Relaxed structures from a DFT study of C on Si's site at the C core of the basal 90° Shockley partial in SiC (P63mc)

They can include metastable forms and reference structures, such as a clean host or a free molecule. Learned potentials proposed many of the starting structures, and made any amorphous part.

The defect in the dipole's cell (C449Si447), relaxed in r2SCAN:
896
Lattice="19.5527 -20.1928 -1.5565 17.7566 20.1928 1.5522 0 0 12.3107" pbc="T T T"
Si 8.959 -2.397 -0.157
C 8.885 -5.507 -0.055
C 17.581 -17.964 -0.013
Si 19.373 -17.342 -0.007
C 19.457 -15.448 -0.009
Si 15.94 -14.793 -0.011
Si 21.246 -14.824 -0.01
C 15.971 -12.902 -0.011
C 21.285 -12.921 -0.013
Si 14.206 -12.271 -0.011
Si 19.513 -12.286 -0.012
Si 24.856 -12.313 -0.021
C 14.204 -10.397 -0.012
C 19.52 -10.393 -0.012
C 24.867 -10.401 -0.016
Si 12.429 -9.786 -0.013
Si 17.741 -9.761 -0.012
Si 23.085 -9.756 -0.014
Si 28.434 -9.766 -0.019
C 12.409 -7.911 -0.017
C 17.717 -7.867 -0.013
C 23.075 -7.845 -0.012
C 28.442 -7.836 -0.011
Si 8.881 -7.353 -0.03
Si 14.166 -7.273 -0.013
Si 19.487 -7.237 -0.012
Si 24.858 -7.2 -0.011
Si 30.234 -7.209 -0.019
C 14.123 -5.394 -0.013
C 19.431 -5.347 -0.013
C 24.828 -5.287 -0.006
C 30.26 -5.291 -0.022
Si 10.639 -4.884 -0.012
Si 5.409 -4.813 -0.014
Si 15.867 -4.739 -0.01
Si 21.197 -4.704 -0.013
Si 32.081 -4.691 -0.012
Si 26.617 -4.62 0.029
C 10.641 -3.062 0
C 5.492 -2.927 -0.008
C 15.761 -2.849 -0.007
C 21.078 -2.809 -0.017
C 32.163 -2.785 -0.016
Si 3.792 -2.239 0.018
Si 13.974 -2.242 -0.006
Si 19.254 -2.195 -0.014
Si 24.639 -2.116 0.008
Si 30.375 -2.108 -0.03
C 13.761 -0.36 0.009
C 19.036 -0.31 -0.017
C 36.013 -0.303 -0.004
C 26.562 -2.685 0.089
C 4.058 -0.347 0.078
Si 5.937 0.239 0.131
Si 11.965 0.223 0.059
Si 27.169 0.537 0.369
Si 9.394 0.195 1.234
C 8.065 -3.038 1.386
Si 25.076 0.534 1.4
C 8.969 2.089 1.424
C 20.235 -17.98 1.535
C 22.123 -15.466 1.53
C 16.808 -15.431 1.527
Si 23.924 -14.853 1.522
Si 18.586 -14.807 1.528
C 13.327 -12.88 1.528
C 18.624 -12.91 1.527
C 23.956 -12.941 1.52
Si 16.857 -12.278 1.526
Si 22.18 -12.296 1.525
C 11.55 -10.407 1.528
C 16.859 -10.394 1.526
C 22.191 -10.394 1.525
C 27.54 -10.413 1.52
Si 9.773 -9.805 1.526
Si 15.083 -9.771 1.526
Si 20.408 -9.76 1.526
Si 25.761 -9.757 1.523
C 9.764 -7.941 1.516
C 15.06 -7.887 1.524
C 20.389 -7.86 1.527
C 25.762 -7.834 1.527
Si 11.527 -7.321 1.53
Si 16.821 -7.251 1.526
Si 22.166 -7.225 1.527
Si 27.549 -7.191 1.532
C 6.254 -5.459 1.523
C 11.506 -5.462 1.535
C 16.767 -5.366 1.527
C 22.115 -5.33 1.527
C 27.556 -5.27 1.544
Si 8.026 -4.882 1.469
Si 13.236 -4.779 1.528
Si 18.522 -4.722 1.527
Si 23.889 -4.676 1.53
Si 29.384 -4.658 1.531
C 2.89 -2.871 1.548
C 13.161 -2.889 1.536
C 18.405 -2.829 1.527
C 23.771 -2.781 1.531
C 29.454 -2.76 1.532
Si 6.372 -2.36 1.541
Si 11.386 -2.304 1.528
Si 16.601 -2.212 1.532
Si 21.933 -2.174 1.527
Si 33.118 -2.174 1.527
C 16.38 -0.327 1.545
C 21.684 -0.292 1.522
C 33.362 -0.281 1.501
Si 19.883 0.329 1.528
Si 35.163 0.337 1.525
Si 29.926 0.395 1.523
C 14.383 2.181 1.538
C 19.724 2.221 1.533
C 24.911 2.386 1.548
Si 10.755 2.749 1.505
Si 5.189 2.793 1.547
Si 16.154 2.823 1.536
Si 21.469 2.865 1.534
Si 31.859 2.895 1.544
C 5.254 4.694 1.535
C 10.693 4.651 1.523
C 16.07 4.713 1.535
C 21.397 4.75 1.541
C 31.922 4.781 1.543
Si 7.064 5.3 1.506
Si 12.472 5.313 1.531
Si 17.84 5.356 1.537
Si 23.148 5.404 1.549
Si 28.427 5.459 1.548
C 7.082 7.223 1.523
C 12.446 7.222 1.535
C 17.8 7.251 1.54
C 23.119 7.283 1.547
C 28.427 7.324 1.543
Si 10.657 7.844 1.529
Si 16.014 7.87 1.539
Si 21.343 7.888 1.543
Si 26.652 7.917 1.549
C 10.658 9.765 1.537
C 16.008 9.764 1.541
C 21.329 9.765 1.542
C 26.644 9.778 1.54
Si 14.229 10.399 1.54
Si 19.559 10.396 1.542
Si 24.867 10.383 1.542
C 24.865 12.25 1.539
C 14.251 12.306 1.545
C 19.572 12.287 1.545
Si 16.04 12.929 1.546
Si 21.347 12.899 1.544
C 16.096 14.823 1.55
C 21.389 14.78 1.547
Si 27.66 -2.094 1.606
C 11.148 -0.415 1.613
C 1.348 -0.317 1.554
Si 3.156 0.301 1.573
Si 14.558 0.289 1.564
C 3.358 2.193 1.554
C 30.084 2.289 1.558
Si 26.663 2.992 1.6
C 26.666 4.847 1.573
Si 17.892 15.45 1.551
C 18.006 17.346 1.559
Si 16.257 17.994 1.554
C 28.155 -0.239 1.736
C 6.75 -0.526 1.777
C 8.283 -0.533 2.511
Si 8.808 -2.361 2.922
C 8.878 -5.479 3.03
Si 24.679 -2.12 3.041
C 24.405 -0.237 2.997
C 30.82 -0.249 3.014
Si 22.548 0.36 3.043
Si 7.946 2.714 2.977
C 7.958 4.637 3.026
C 17.576 -17.963 3.067
Si 19.369 -17.34 3.071
C 19.454 -15.447 3.068
Si 15.951 -14.78 3.067
Si 21.244 -14.822 3.067
C 15.977 -12.894 3.067
C 21.283 -12.92 3.064
Si 14.209 -12.273 3.068
Si 19.512 -12.286 3.066
Si 24.857 -12.314 3.057
C 14.206 -10.4 3.067
C 19.52 -10.394 3.066
C 24.868 -10.401 3.062
Si 12.431 -9.79 3.067
Si 17.741 -9.763 3.066
Si 23.085 -9.757 3.064
Si 28.433 -9.764 3.062
C 12.416 -7.921 3.064
C 17.717 -7.87 3.066
C 23.075 -7.845 3.066
C 28.442 -7.834 3.072
Si 8.882 -7.338 3.051
Si 14.17 -7.278 3.063
Si 19.487 -7.239 3.066
Si 24.858 -7.201 3.066
Si 30.234 -7.209 3.074
C 14.129 -5.401 3.063
C 19.431 -5.35 3.066
C 24.83 -5.29 3.066
C 30.262 -5.291 3.083
Si 5.41 -4.818 3.073
Si 10.617 -4.826 3.056
Si 15.87 -4.742 3.067
Si 21.196 -4.707 3.066
Si 32.088 -4.699 3.074
Si 26.62 -4.622 3.073
C 5.497 -2.941 3.087
C 10.576 -2.933 3.068
C 15.766 -2.849 3.071
C 21.076 -2.815 3.065
C 32.183 -2.803 3.079
C 26.569 -2.689 3.076
Si 3.787 -2.248 3.089
Si 13.975 -2.243 3.078
Si 19.259 -2.197 3.066
Si 30.412 -2.112 3.069
C 13.699 -0.362 3.128
C 3.977 -0.35 3.117
C 19.041 -0.313 3.063
C 36.003 -0.302 3.077
Si 0.506 0.321 3.096
Si 17.244 0.314 3.07
Si 32.564 0.361 3.052
C 6.073 2.129 3.074
C 11.668 2.122 3.077
C 17.072 2.207 3.07
C 22.354 2.247 3.076
C 32.711 2.256 3.077
C 27.527 2.377 3.147
Si 2.491 2.83 3.095
Si 13.456 2.785 3.078
Si 18.827 2.845 3.07
Si 24.071 2.93 3.098
Si 34.487 2.872 3.077
Si 29.277 3 3.092
C 13.381 4.682 3.072
C 18.743 4.732 3.075
C 24.031 4.801 3.099
C 29.301 4.852 3.082
Si 9.761 5.275 3.057
Si 15.16 5.337 3.075
Si 20.502 5.375 3.079
Si 25.784 5.446 3.106
Si 31.071 5.438 3.082
C 9.761 7.203 3.069
C 15.124 7.239 3.077
C 20.464 7.263 3.081
C 25.771 7.312 3.091
Si 7.98 7.858 3.066
Si 13.335 7.859 3.076
Si 18.685 7.879 3.079
Si 23.995 7.904 3.086
Si 29.311 7.922 3.083
C 13.332 9.765 3.079
C 18.673 9.766 3.081
C 23.984 9.77 3.081
Si 11.553 10.414 3.078
Si 16.899 10.399 3.08
Si 22.211 10.39 3.081
C 11.568 12.339 3.083
C 16.919 12.297 3.084
C 22.216 12.27 3.082
Si 13.366 12.949 3.082
Si 18.7 12.918 3.085
Si 23.989 12.867 3.077
C 13.411 14.849 3.085
C 18.754 14.808 3.089
Si 20.54 15.427 3.089
Si 15.222 15.466 3.088
C 15.329 17.365 3.09
Si 18.913 17.979 3.099
Si 5.772 0.239 3.159
Si 11.823 0.224 3.192
Si 27.875 0.564 3.442
Si 8.35 0.211 4.334
C 8.065 -2.999 4.518
Si 29.97 0.54 4.472
C 8.803 2.08 4.511
C 20.233 -17.978 4.609
Si 22.04 -17.359 4.614
C 22.122 -15.464 4.605
C 16.806 -15.433 4.606
Si 23.922 -14.851 4.598
Si 18.585 -14.808 4.608
C 13.323 -12.887 4.607
C 18.624 -12.911 4.606
C 23.955 -12.939 4.597
Si 16.857 -12.278 4.607
Si 22.18 -12.295 4.602
C 11.55 -10.407 4.605
C 16.859 -10.394 4.606
C 22.191 -10.394 4.603
C 27.54 -10.415 4.598
Si 9.774 -9.805 4.601
Si 15.084 -9.77 4.605
Si 20.409 -9.759 4.604
Si 25.762 -9.757 4.601
C 9.766 -7.942 4.589
C 15.06 -7.886 4.604
C 20.391 -7.858 4.605
C 25.761 -7.832 4.606
Si 11.526 -7.314 4.595
Si 16.822 -7.252 4.605
Si 22.168 -7.222 4.605
Si 27.544 -7.181 4.611
C 6.26 -5.46 4.605
C 11.504 -5.447 4.592
C 16.769 -5.367 4.606
C 22.122 -5.324 4.605
C 27.534 -5.246 4.623
Si 8.024 -4.863 4.568
Si 13.246 -4.792 4.603
Si 18.523 -4.724 4.606
Si 23.901 -4.669 4.604
Si 29.338 -4.607 4.608
C 2.892 -2.865 4.628
C 13.18 -2.912 4.609
C 18.408 -2.831 4.606
C 23.806 -2.766 4.596
C 29.336 -2.632 4.604
Si 11.415 -2.359 4.638
Si 6.38 -2.298 4.622
Si 16.61 -2.214 4.607
Si 21.945 -2.172 4.598
Si 33.128 -2.175 4.609
C 1.362 -0.317 4.644
C 16.407 -0.327 4.611
C 21.688 -0.293 4.575
C 33.362 -0.282 4.607
Si 14.603 0.293 4.618
Si 19.888 0.329 4.594
Si 35.161 0.338 4.618
Si 25.116 0.387 4.596
C 3.371 2.188 4.639
C 14.405 2.185 4.608
C 19.722 2.221 4.608
C 24.958 2.285 4.629
C 30.142 2.391 4.621
Si 10.689 2.687 4.586
Si 5.206 2.78 4.633
Si 16.168 2.829 4.609
Si 21.464 2.866 4.612
Si 31.892 2.938 4.618
C 10.66 4.618 4.603
C 5.26 4.685 4.617
C 16.077 4.717 4.612
C 21.395 4.752 4.617
C 26.663 4.834 4.648
C 31.942 4.81 4.619
Si 7.068 5.29 4.588
Si 12.456 5.297 4.607
Si 17.844 5.359 4.614
Si 23.142 5.417 4.625
Si 28.427 5.449 4.631
C 7.083 7.218 4.603
C 12.438 7.215 4.612
C 17.802 7.253 4.618
C 23.116 7.291 4.624
C 28.427 7.317 4.624
Si 10.654 7.849 4.611
Si 16.016 7.872 4.616
Si 21.341 7.891 4.621
Si 26.652 7.916 4.627
C 10.658 9.768 4.616
C 16.008 9.766 4.618
C 21.328 9.768 4.621
C 26.644 9.776 4.618
Si 14.23 10.403 4.618
Si 19.558 10.397 4.62
Si 24.869 10.386 4.619
C 14.251 12.31 4.621
C 19.571 12.287 4.623
C 24.867 12.256 4.616
Si 16.04 12.93 4.623
Si 21.347 12.898 4.623
C 16.095 14.824 4.626
C 21.389 14.779 4.626
Si 17.892 15.451 4.629
C 18.005 17.349 4.636
Si 16.254 17.995 4.631
Si 27.378 -2.065 4.671
C 6.598 -0.402 4.705
Si 3.183 0.297 4.673
Si 26.669 2.973 4.674
C 26.891 -0.233 4.796
C 11.033 -0.533 4.868
C 9.501 -0.54 5.581
Si 8.977 -2.376 5.999
C 17.581 -17.964 6.143
Si 19.372 -17.341 6.148
C 19.457 -15.448 6.146
Si 15.94 -14.793 6.145
Si 21.245 -14.823 6.145
C 15.971 -12.902 6.144
C 21.284 -12.92 6.142
Si 14.206 -12.271 6.144
Si 19.513 -12.286 6.143
Si 24.855 -12.313 6.135
C 14.205 -10.397 6.143
C 19.52 -10.393 6.143
C 24.867 -10.401 6.14
Si 12.429 -9.786 6.143
Si 17.742 -9.761 6.144
Si 23.084 -9.756 6.142
Si 28.434 -9.766 6.138
C 12.411 -7.911 6.14
C 17.718 -7.867 6.145
C 23.075 -7.845 6.144
C 28.442 -7.836 6.145
Si 8.885 -7.347 6.125
Si 14.169 -7.277 6.144
Si 19.488 -7.238 6.144
Si 24.858 -7.2 6.145
Si 30.234 -7.209 6.137
C 8.894 -5.496 6.102
C 14.128 -5.399 6.146
C 19.432 -5.347 6.145
C 24.828 -5.287 6.15
C 30.26 -5.291 6.133
Si 5.41 -4.811 6.141
Si 15.872 -4.743 6.145
Si 21.198 -4.705 6.144
Si 32.081 -4.691 6.143
C 5.492 -2.924 6.148
C 15.772 -2.851 6.148
C 21.081 -2.809 6.141
C 32.163 -2.785 6.139
Si 13.991 -2.248 6.148
Si 19.26 -2.196 6.145
Si 30.375 -2.108 6.126
C 19.05 -0.311 6.147
C 24.23 -0.261 6.1
C 30.643 -0.216 6.079
Si 22.486 0.351 6.125
Si 32.497 0.371 6.125
C 11.705 2.128 6.115
C 17.075 2.207 6.149
C 22.346 2.247 6.147
Si 7.959 2.719 6.097
Si 13.478 2.806 6.134
Si 18.83 2.843 6.15
C 7.963 4.639 6.127
C 13.389 4.693 6.144
Si 9.766 5.268 6.142
Si 15.166 5.342 6.148
Si 7.981 7.856 6.146
Si 10.647 -4.868 6.152
Si 26.617 -4.62 6.184
C 10.662 -3.027 6.175
C 26.562 -2.685 6.245
Si 3.792 -2.238 6.173
Si 24.639 -2.116 6.164
C 13.795 -0.359 6.159
C 4.058 -0.346 6.234
C 36.012 -0.303 6.151
Si 0.501 0.323 6.17
Si 12.019 0.252 6.216
Si 17.238 0.316 6.154
C 6.104 2.139 6.191
C 32.7 2.257 6.155
C 27.515 2.354 6.226
Si 24.066 2.934 6.152
Si 29.269 2.948 6.175
Si 34.483 2.869 6.159
C 18.744 4.731 6.154
C 24.029 4.803 6.157
C 29.294 4.821 6.168
Si 20.503 5.374 6.157
Si 25.783 5.444 6.18
Si 31.064 5.427 6.16
C 9.764 7.199 6.151
C 15.127 7.241 6.153
C 20.465 7.263 6.159
C 25.77 7.311 6.168
Si 13.336 7.857 6.151
Si 18.685 7.88 6.158
Si 23.995 7.904 6.163
Si 29.311 7.923 6.16
C 13.334 9.762 6.155
C 18.673 9.766 6.159
C 23.984 9.771 6.159
Si 11.555 10.41 6.156
Si 16.899 10.399 6.159
Si 22.212 10.391 6.159
C 11.574 12.328 6.161
C 16.918 12.297 6.162
C 22.218 12.271 6.16
Si 13.369 12.946 6.163
Si 18.7 12.919 6.162
Si 23.993 12.868 6.157
C 13.417 14.846 6.167
C 18.753 14.809 6.166
Si 20.54 15.43 6.168
Si 15.225 15.465 6.167
C 15.335 17.364 6.171
Si 18.914 17.98 6.179
Si 5.938 0.243 6.292
Si 27.168 0.537 6.524
Si 9.453 0.233 7.423
C 8.072 -3.029 7.534
Si 8.029 -4.875 7.622
Si 25.076 0.534 7.556
C 8.977 2.099 7.578
C 20.234 -17.98 7.691
C 22.122 -15.466 7.686
C 16.807 -15.431 7.683
Si 23.923 -14.853 7.679
Si 18.586 -14.807 7.683
C 13.327 -12.88 7.684
C 18.624 -12.91 7.682
C 23.955 -12.941 7.676
Si 16.857 -12.278 7.682
Si 22.18 -12.296 7.68
C 11.55 -10.407 7.683
C 16.859 -10.394 7.682
C 22.191 -10.394 7.681
C 27.542 -10.416 7.676
Si 9.773 -9.804 7.681
Si 15.083 -9.771 7.683
Si 20.408 -9.76 7.682
Si 25.762 -9.759 7.679
C 9.765 -7.939 7.671
C 15.06 -7.887 7.682
C 20.39 -7.86 7.683
C 25.762 -7.835 7.683
Si 11.529 -7.319 7.685
Si 16.82 -7.249 7.684
Si 22.166 -7.225 7.683
Si 27.549 -7.191 7.688
C 6.257 -5.456 7.677
C 11.51 -5.457 7.691
C 16.765 -5.361 7.687
C 22.116 -5.33 7.684
C 27.556 -5.27 7.7
Si 13.24 -4.78 7.684
Si 18.521 -4.721 7.684
Si 23.89 -4.676 7.686
Si 29.384 -4.658 7.687
C 2.889 -2.871 7.702
C 13.17 -2.889 7.687
C 18.403 -2.828 7.685
C 23.772 -2.781 7.688
C 29.454 -2.76 7.687
Si 6.377 -2.357 7.693
Si 11.42 -2.272 7.715
Si 16.599 -2.209 7.69
Si 21.934 -2.174 7.684
Si 33.117 -2.174 7.683
C 1.346 -0.317 7.709
C 16.379 -0.325 7.705
C 21.687 -0.291 7.681
C 33.361 -0.281 7.656
Si 3.155 0.302 7.728
Si 14.567 0.309 7.702
Si 19.888 0.331 7.69
Si 35.163 0.337 7.681
Si 29.926 0.395 7.679
C 3.357 2.194 7.71
C 14.405 2.19 7.677
C 19.726 2.223 7.69
C 30.084 2.289 7.713
C 24.911 2.386 7.704
Si 10.777 2.721 7.655
Si 5.187 2.795 7.705
Si 16.168 2.829 7.685
Si 21.47 2.866 7.691
Si 31.859 2.895 7.699
C 10.704 4.631 7.687
C 5.252 4.695 7.693
C 16.074 4.716 7.689
C 21.398 4.751 7.697
C 26.666 4.847 7.728
C 31.922 4.781 7.699
Si 7.061 5.301 7.666
Si 12.476 5.306 7.687
Si 17.843 5.359 7.693
Si 23.148 5.405 7.705
Si 28.427 5.459 7.703
C 7.08 7.223 7.681
C 12.447 7.218 7.691
C 17.8 7.253 7.695
C 23.12 7.284 7.702
C 28.427 7.324 7.698
Si 10.658 7.845 7.69
Si 16.014 7.868 7.695
Si 21.343 7.889 7.698
Si 26.652 7.918 7.704
C 10.659 9.765 7.695
C 16.007 9.763 7.698
C 21.33 9.766 7.698
C 26.645 9.779 7.696
Si 14.23 10.399 7.697
Si 19.559 10.397 7.698
Si 24.869 10.386 7.697
C 14.251 12.306 7.701
C 19.572 12.287 7.7
C 24.868 12.254 7.694
Si 16.04 12.929 7.701
Si 21.348 12.9 7.7
C 16.096 14.823 7.705
C 21.39 14.781 7.703
Si 17.892 15.45 7.707
C 18.005 17.346 7.714
Si 16.257 17.994 7.709
Si 27.66 -2.093 7.761
Si 26.663 2.992 7.756
C 6.766 -0.522 7.925
C 11.278 -0.31 7.867
C 28.155 -0.239 7.891
C 8.305 -0.533 8.654
C 12.002 0.323 9.039
Si 8.812 -2.36 9.075
Si 7.952 2.709 9.135
C 17.576 -17.963 9.222
Si 19.369 -17.341 9.226
C 19.454 -15.447 9.223
Si 15.95 -14.78 9.223
Si 21.243 -14.822 9.223
C 15.977 -12.895 9.222
C 21.283 -12.92 9.22
Si 14.209 -12.274 9.224
Si 19.511 -12.286 9.221
Si 24.858 -12.315 9.212
C 14.206 -10.4 9.222
C 19.519 -10.393 9.221
C 24.868 -10.402 9.217
Si 12.432 -9.79 9.221
Si 17.741 -9.763 9.222
Si 23.085 -9.757 9.22
Si 28.435 -9.767 9.217
C 12.416 -7.921 9.218
C 17.717 -7.869 9.222
C 23.076 -7.846 9.221
C 28.442 -7.836 9.227
Si 8.884 -7.336 9.206
Si 14.17 -7.276 9.22
Si 19.486 -7.238 9.222
Si 24.859 -7.201 9.222
Si 30.235 -7.209 9.229
C 8.88 -5.476 9.183
C 14.125 -5.397 9.22
C 19.43 -5.348 9.223
C 24.83 -5.29 9.222
C 30.262 -5.292 9.238
Si 5.409 -4.818 9.226
Si 10.619 -4.819 9.209
Si 15.859 -4.729 9.222
Si 21.195 -4.706 9.222
Si 32.088 -4.699 9.229
Si 26.621 -4.622 9.229
C 5.496 -2.941 9.236
C 10.577 -2.922 9.214
C 15.739 -2.823 9.224
C 21.073 -2.813 9.221
C 32.183 -2.803 9.234
C 26.57 -2.689 9.232
Si 3.786 -2.248 9.241
Si 13.93 -2.206 9.226
Si 19.254 -2.195 9.224
Si 24.68 -2.12 9.197
Si 30.412 -2.112 9.225
C 13.54 -0.268 9.231
C 19.034 -0.311 9.221
C 36.002 -0.302 9.232
C 24.407 -0.237 9.153
C 30.82 -0.249 9.169
Si 17.233 0.317 9.231
Si 22.55 0.361 9.2
Si 32.564 0.361 9.207
C 11.743 1.915 9.18
C 6.076 2.128 9.227
C 17.071 2.209 9.227
C 22.354 2.247 9.232
C 32.711 2.256 9.232
Si 13.475 2.755 9.222
Si 18.827 2.846 9.227
Si 34.486 2.872 9.233
Si 29.278 3 9.248
C 7.961 4.631 9.183
C 13.374 4.657 9.224
C 18.743 4.732 9.231
C 29.301 4.852 9.238
Si 9.769 5.254 9.215
Si 15.158 5.326 9.23
Si 20.503 5.375 9.235
Si 31.071 5.438 9.237
C 9.763 7.191 9.226
C 15.121 7.231 9.232
C 20.464 7.263 9.236
C 25.771 7.312 9.246
Si 7.983 7.853 9.223
Si 13.334 7.853 9.232
Si 18.685 7.879 9.235
Si 23.995 7.905 9.241
Si 29.311 7.922 9.238
C 13.332 9.761 9.235
C 18.673 9.766 9.236
C 23.984 9.772 9.236
Si 11.554 10.413 9.234
Si 16.899 10.398 9.236
Si 22.212 10.391 9.237
C 11.569 12.339 9.238
C 16.919 12.297 9.239
C 22.217 12.271 9.238
Si 13.366 12.949 9.238
Si 18.7 12.918 9.24
Si 23.991 12.869 9.233
C 13.411 14.849 9.24
C 18.753 14.808 9.244
Si 20.539 15.428 9.244
Si 15.222 15.466 9.243
C 15.329 17.365 9.245
C 3.979 -0.35 9.268
Si 5.775 0.238 9.309
Si 0.506 0.321 9.252
C 27.527 2.378 9.302
Si 2.49 2.83 9.251
Si 24.071 2.93 9.254
C 24.031 4.801 9.254
Si 25.784 5.446 9.262
Si 18.912 17.979 9.254
Si 27.875 0.565 9.597
Si 8.348 0.191 10.476
Si 29.97 0.54 10.627
C 9.765 -7.942 10.743
Si 11.527 -7.315 10.747
C 11.503 -5.45 10.741
Si 8.02 -4.868 10.72
C 8.057 -3.009 10.664
C 16.354 -0.322 10.75
C 21.687 -0.292 10.73
Si 19.884 0.33 10.749
C 8.811 2.051 10.657
Si 10.716 2.576 10.719
C 10.676 4.557 10.736
Si 7.069 5.286 10.742
C 20.233 -17.978 10.764
C 22.122 -15.465 10.76
C 16.805 -15.433 10.762
Si 23.923 -14.852 10.753
Si 18.585 -14.808 10.763
C 13.323 -12.887 10.762
C 18.623 -12.911 10.761
C 23.955 -12.94 10.752
Si 16.857 -12.278 10.762
Si 22.18 -12.296 10.757
C 11.55 -10.407 10.76
C 16.859 -10.393 10.761
C 22.191 -10.394 10.759
C 27.542 -10.418 10.752
Si 9.774 -9.806 10.756
Si 15.083 -9.769 10.76
Si 20.409 -9.759 10.76
Si 25.763 -9.758 10.756
C 15.059 -7.884 10.759
C 20.391 -7.858 10.76
C 25.761 -7.833 10.761
Si 16.819 -7.248 10.759
Si 22.169 -7.222 10.76
Si 27.544 -7.182 10.766
C 6.256 -5.463 10.758
C 16.763 -5.36 10.759
C 22.122 -5.324 10.76
C 27.534 -5.246 10.779
Si 13.238 -4.777 10.756
Si 18.518 -4.72 10.76
Si 23.901 -4.669 10.759
Si 29.338 -4.607 10.763
C 2.893 -2.865 10.782
C 13.16 -2.889 10.76
C 18.395 -2.826 10.759
C 23.805 -2.766 10.751
C 29.336 -2.632 10.76
Si 6.376 -2.301 10.773
Si 11.386 -2.321 10.787
Si 16.59 -2.206 10.762
Si 21.944 -2.171 10.753
Si 33.128 -2.175 10.765
Si 27.378 -2.065 10.827
C 1.363 -0.317 10.799
C 33.362 -0.282 10.762
Si 3.185 0.296 10.826
Si 14.523 0.312 10.764
Si 35.161 0.338 10.774
Si 25.117 0.387 10.752
C 3.372 2.187 10.793
C 14.401 2.194 10.771
C 19.72 2.222 10.765
C 24.958 2.285 10.785
C 30.142 2.391 10.776
Si 5.208 2.778 10.787
Si 16.164 2.827 10.768
Si 21.463 2.866 10.768
Si 31.892 2.938 10.773
Si 26.669 2.973 10.829
C 5.26 4.684 10.772
C 16.074 4.714 10.768
C 21.394 4.752 10.773
C 26.664 4.834 10.804
C 31.942 4.81 10.774
Si 12.455 5.275 10.76
Si 17.842 5.358 10.77
Si 23.142 5.417 10.781
Si 28.427 5.449 10.786
C 7.083 7.214 10.757
C 12.437 7.201 10.766
C 17.801 7.252 10.772
C 23.116 7.291 10.779
C 28.427 7.317 10.779
Si 10.656 7.843 10.763
Si 16.014 7.867 10.771
Si 21.341 7.891 10.776
Si 26.652 7.916 10.782
C 10.659 9.764 10.77
C 16.007 9.763 10.773
C 21.328 9.768 10.775
C 26.644 9.776 10.773
Si 14.23 10.401 10.773
Si 19.558 10.397 10.776
Si 24.87 10.386 10.774
C 14.251 12.309 10.776
C 19.571 12.287 10.778
C 24.868 12.257 10.771
Si 16.04 12.929 10.778
Si 21.347 12.898 10.778
C 16.095 14.824 10.781
C 21.388 14.779 10.781
Si 17.892 15.451 10.784
C 18.004 17.349 10.791
Si 16.254 17.995 10.787
C 6.59 -0.407 10.851
C 26.892 -0.233 10.952
C 10.941 -0.566 11.093
C 9.45 -0.573 11.732
C 30.643 -0.216 12.234
Si 7.966 2.709 12.248
C 24.23 -0.261 12.255
Si 0.502 0.322 12.325
Si 17.214 0.314 12.301
Si 22.486 0.351 12.279
Si 32.497 0.371 12.28
C 6.107 2.135 12.342
C 11.697 2.112 12.29
C 17.067 2.206 12.307
C 22.346 2.247 12.302
C 32.699 2.257 12.311
Si 2.489 2.833 12.325
Si 13.464 2.796 12.3
Si 18.824 2.841 12.307
Si 24.066 2.934 12.307
Si 29.269 2.948 12.33
Si 34.483 2.869 12.314
C 7.966 4.631 12.276
C 13.385 4.686 12.304
C 18.741 4.729 12.309
C 24.029 4.803 12.312
C 29.294 4.821 12.324
Si 9.772 5.25 12.281
Si 15.162 5.338 12.305
Si 20.502 5.373 12.312
Si 25.783 5.444 12.335
Si 31.064 5.427 12.315
C 9.766 7.189 12.296
C 15.125 7.238 12.309
C 20.464 7.262 12.314
C 25.77 7.311 12.323
Si 7.984 7.851 12.297
Si 13.335 7.853 12.305
Si 18.684 7.879 12.313
Si 23.995 7.904 12.318
Si 29.311 7.923 12.316
C 13.334 9.76 12.309
C 18.673 9.765 12.314
C 23.984 9.77 12.313
Si 11.556 10.408 12.31
Si 16.899 10.398 12.313
Si 22.212 10.39 12.314
C 11.574 12.327 12.316
C 16.918 12.297 12.316
C 22.217 12.27 12.315
Si 13.369 12.946 12.318
Si 18.7 12.918 12.317
Si 23.991 12.866 12.312
C 13.417 14.846 12.322
C 18.753 14.809 12.321
Si 20.54 15.43 12.322
Si 15.225 15.465 12.322
C 15.335 17.364 12.326
Si 18.915 17.98 12.333
C 27.515 2.354 12.381
